Simulation summary

Task: estimate the r²SCAN+rVV10 result for a neutral O atom on As's site in pristine GaAs(001) c(4×4)β (1.28 nm² surface cell) (remark: includes a rearrangement of the surface).
Answer: average O bond length to host neighbours, 4th atomic layer 2.10 angstrom